First-principles data

Calculations on Ga4AsN3 in Cm, no. 8 with DFT (r2SCAN) yield a ΔHf of -0.31 eV atom⁻¹.